Simulation summary

crystal  symmetry  case  method  remark  energy of substitution [eV]
MgSn4Te5  C2/m  Bi incorporated on the Sn sublattice (site 2 of 2), 1 of 12 replaced  PBEsol  doubtful  0.7
SrCa2LaIr  P2/m  Rh incorporated on the Ir sublattice, 1 of 6 replaced  SevenNet-0 (machine-learned potential)  -  -0.1
HfPtS2Se2  P3m1  Te incorporated on the Se sublattice (next to 3 Pt), 1 of 8 replaced  r2SCAN+D3(BJ)  -  0.3
Y2C3N6  C2/m  Sm incorporated on the Y sublattice, 1 of 6 replaced  PET-OMat-S (machine-learned potential)  -  0.2